DFT results

- NbNiSi<sub>3</sub> (Cmmm, #65), -1.6% strain applied along the [001] axis: r²SCAN longest Nb bond length in the first coordination shell 3.371 angstrom, strain averaged over the two transverse directions 0.420 %
- MoNb<sub>2</sub>Te<sub>6</sub> (C2/m, #12), (100) in-plane biaxial strain of +0.5%: r²SCAN+D3(BJ) longest Nb bond length in the first coordination shell 3.237 angstrom, ε<sub>⊥</sub> (normal to the (100) plane) -0.353 %
- AlCo<sub>8</sub>NbTi<sub>2</sub> (Fmmm, #69), (001) in-plane biaxial strain of -1%: r²SCAN longest Nb bond length in the first coordination shell 2.755 angstrom, ε<sub>⊥</sub> (normal to the (001) plane) 0.965 %
- C<sub>4</sub>NbW<sub>2</sub>Zr (C2/m, #12), (001) in-plane biaxial strain of +0.8%: r²SCAN longest Nb bond length in the first coordination shell 2.295 angstrom, ε<sub>⊥</sub> (normal to the (001) plane) -0.478 %
- NbV7B8 (C2), +3% biaxial strain in the (001) plane: r²SCAN longest Nb bond length in the first coordination shell 2.464 angstrom, ε<sub>⊥</sub> (normal to the (001) plane) -0.898 %
- HfNb2P (Cmcm): r²SCAN longest Nb bond length in the first coordination shell 3.175 angstrom
- CrNb<sub>5</sub> (Cmmm, #65): r²SCAN longest Nb bond length in the first coordination shell 3.444 angstrom
- Nb<sub>10</sub>Ta (C2/m, #12), (001) in-plane biaxial strain of +1%: r²SCAN longest Nb bond length in the first coordination shell 2.912 angstrom, ε<sub>⊥</sub> (normal to the (001) plane) -1.494 %